DFT results

DFT-PBEsol gives a neutral S self-interstitial in spinel iron chromium sulfide (28 atoms per supercell, pure elements as reference) an E_form of 1.32 eV. PET-OMat-S (machine-learned potential) gives a neutral Sn-site vacancy in cubic barium stannate (35 atoms per supercell, pure elements as reference) an E_form of 9.70 eV. r2SCAN+D3(BJ)-ATM predicts that a neutral H interstitial in W3MoS8 in P-6m2 (48-atom cell, from the pure elements) has an E_form of 1.83 eV. optB88-vdW gives a neutral Ca vacancy (10-fold site) in Ca3In2As4 in Pnnm (36-atom cell, from the pure elements) (remark: doubtful: it includes the strain energy of another functional's geometry) an E_form of 3.90 eV. DFT (LDA) predicts that neutral O in an interstitial position in TiZrN2 in #166 (28 atoms per supercell, pure elements as reference) (remark: doubtful: it includes the strain energy of another functional's geometry) has an E_form of -0.69 eV. DFT-r2SCAN gives a neutral S vacancy in zinc-blende ZnS in F-43m (32-atom cell, S-rich) (remark: doubtful: it includes the strain energy of another functional's geometry) an E_form of 4.09 eV. BLYP+D3 gives a neutral N self-interstitial in Ge3Si3N8 in #44 (28 atoms per supercell, pure elements as reference) (remark: doubtful: it includes the strain energy of another functional's geometry) an E_form of 5.83 eV. DFT-PBE predicts that a neutral Zr vacancy (next to 4 C and 2 N) in Zr3CN2 in I4/mmm (30-atom cell, from the pure elements) has an E_form of 5.85 eV. PBE+D3(BJ) predicts that a neutral Zr-site vacancy in ZrHfN2I2 in #160 (24 atoms per supercell, pure elements as reference) (remark: doubtful) has an E_form of 9.41 eV. DFT (LDA) gives neutral Al on the In site in AlGaIn2As4 in #111 (32 atoms per supercell, pure elements as reference) (remark: doubtful: it includes the strain energy of another functional's geometry) an E_form of -0.32 eV. MS2 predicts that a neutral Ge-on-W antisite in WGeSi in I4mm (27-atom cell, from the pure elements) (remark: doubtful: it includes the strain energy of another functional's geometry) has an E_form of 4.02 eV. optB88-vdW gives a neutral As-site vacancy in Ca2AsH in #123 (32 atoms per supercell, pure elements as reference) (remark: doubtful: it includes the strain energy of another functional's geometry) an E_form of 4.63 eV. PET-OMat-S+D3(BJ) (machine-learned potential) predicts that a neutral Li-on-In antisite in chalcopyrite LiInTe2 in I-42d (32-atom cell, from the pure elements) has an E_form of 1.15 eV. DFT (LDA) predicts that a neutral Te-site vacancy (next to 4 Mg) in ZnCdMgTe3 in #156 (48 atoms per supercell, pure elements as reference) (remark: doubtful: it includes the strain energy of another functional's geometry) has an E_form of 3.74 eV. PW91 predicts that a neutral Ta-site vacancy (site 1 of 2) in MoWTa2P4 in #38 (24 atoms per supercell, pure elements as reference) (remark: doubtful: it includes the strain energy of another functional's geometry) has an E_form of 3.09 eV. DFT-PBE predicts that a neutral K vacancy in KTaO3 in P4/mmm (under -1% of biaxial strain in the (001) plane, 30-atom cell, from the pure elements) has an E_form of 4.11 eV. PBE+D3(BJ) gives neutral S on the Mo site (next to 3 S and 3 Se) in Mo2SSe3 in #164 (36 atoms per supercell, pure elements as reference) an E_form of 5.48 eV. DFT-r2SCAN predicts that neutral Sn on the Ge site (4-fold site) in SnGe4SiN8 in #12 (28 atoms per supercell, pure elements as reference) has an E_form of 0.72 eV. DFT-PBE gives a neutral O vacancy (site 2 of 2) in MgZnO2 in Cmmm (32-atom cell, from the pure elements) (remark: doubtful: it includes the strain energy of another functional's geometry) an E_form of 4.77 eV. rVV10 gives a neutral Te vacancy (next to 3 Bi) in GeBi2Te4 in R3m (28-atom cell, from the pure elements) an E_form of 1.56 eV. PET-OMat-S (machine-learned potential) predicts that a neutral I vacancy in Mg2AsI in P3m1 (under -0.75% of biaxial strain in the (0001) plane (on the ordered crystal's own axes), 36-atom cell, from the pure elements) has an E_form of 3.06 eV. r2SCAN+D3(BJ)-ATM predicts that neutral Se on the Si site in silicon diselenide in #72 (Se-rich limit, 36-atom supercell) (remark: doubtful: it includes the strain energy of another functional's geometry) has an E_form of 1.66 eV. DFT (LDA) predicts that a neutral O-site vacancy in β-manganese dioxide (O-rich limit, 24-atom supercell) (remark: doubtful: it includes the strain energy of another functional's geometry) has an E_form of 3.51 eV. LAK gives neutral C in an interstitial position in epsilon-triiron nitride (N-rich limit, 24-atom supercell) (remark: doubtful: it includes the strain energy of another functional's geometry) an E_form of 2.63 eV.